DFT results

* Mn3 Ti1 V1 Zr1 (space group P63mc): r²SCAN shear modulus 65 GPa, Young's modulus of elasticity 149 GPa
* N1 Sc3 (space group P-3m1): r²SCAN bulk elastic modulus 88 GPa
* Li2 Nb3 O3 (space group Pmma): r²SCAN enthalpy of formation -1.42 eV/atom
* O12 Ru2 Sr4 Te1 (112) surface (space group C2/m): r²SCAN E_surf 0.89 J/m^2
* Mn2 S4 V1 (space group P-1): r2SCAN+rVV10 maximum local magnetic moment 4.15 μ_B, volume magnetization μ0M 0.00 T, ferromagnetic stabilization energy relative to the lowest competing magnetic order -76 meV per magnetic atom
* In3 La2 N5 (space group Pmn21): r²SCAN enthalpy of formation -0.66 eV/atom
* Ca1 Mo1 Sr1 Te4 (space group P2/m): r²SCAN D_calc 5.36 g cm⁻³, ΔE vs. competing phases 54 meV atom⁻¹, cohesion energy 3.86 eV/atom, DOS(EF) 0.10 per eV per atom
* B1 C2 Sr1 (space group Pnma): HSE06 calculated smallest direct gap 1.55 eV